Computed values

compound & symmetry & method & remark & result \\
\hline
C16H12Cl2N4Zn & P-1, triclinic & HSE06 hybrid DFT & - & computed minimum direct band gap 3.11 eV; computed band gap with SOC 3.08 eV \\
C7H16NPSi & P21/m, monoclinic & HSE06 hybrid DFT & - & computed minimum direct band gap 3.85 eV; computed band gap with SOC 3.77 eV \\
BaAlF5 & P21/c & HSE06 hybrid DFT & - & computed minimum direct band gap 9.67 eV; computed band gap with SOC 9.67 eV \\
Rb2AgCl7 & C2/m, monoclinic & HSE06 hybrid DFT & - & computed minimum direct band gap 1.74 eV; computed band gap with SOC 1.58 eV \\
C4H10Cl2N6O4Zn & P21/c & HSE06 hybrid DFT & - & computed minimum direct band gap 6.27 eV; computed band gap with SOC 6.11 eV \\
ordered TiFeRuGa0.5Al0.5 & P-4m2, tetragonal & HSE06 hybrid DFT & - & computed minimum direct band gap 0.64 eV \\
Rb2AcScS4 & P2/m & HSE06 hybrid DFT & - & computed minimum direct band gap 3.02 eV; computed band gap with SOC 2.97 eV; computed E_g^dir (with SOC) 2.97 eV \\
C15H11N3O3 & Cc, monoclinic & HSE06 hybrid DFT & - & computed minimum direct band gap 2.71 eV; computed band gap with SOC 2.71 eV \\
Bi2ScO4I & P4/mmm, tetragonal & HSE06 hybrid DFT & - & computed minimum direct band gap 2.91 eV; computed band gap with SOC 1.88 eV; computed E_g^dir (with SOC) 2.15 eV \\
NaCrP2Se6 & C2, monoclinic & HSE06 hybrid DFT & - & computed minimum direct band gap 2.04 eV \\
sodium tetrafluoroantimonate (NaSbF4) & P21/c, monoclinic & HSE06 hybrid DFT & - & computed minimum direct band gap 5.72 eV; computed band gap with SOC 5.54 eV; computed E_g^dir (with SOC) 5.67 eV \\
Cm2BrCl5 & Pm, monoclinic & HSE06 hybrid DFT & - & computed minimum direct band gap 5.25 eV; computed band gap with SOC 4.94 eV \\
Na3NdY2S6 & C2/m, monoclinic & HSE06 hybrid DFT & 4f levels left out & computed minimum direct band gap 3.53 eV \\
C12H18N2Zn & P-1, triclinic & HSE06 hybrid DFT & - & computed minimum direct band gap 3.41 eV; computed band gap with SOC 3.39 eV \\
BaDy2CuO5 & Pnma & HSE06 hybrid DFT & 4f levels left out & computed minimum direct band gap 3.75 eV \\
C2HAgN4O2 & P21/c, monoclinic & HSE06 hybrid DFT & - & computed minimum direct band gap 2.91 eV; computed band gap with SOC 2.77 eV \\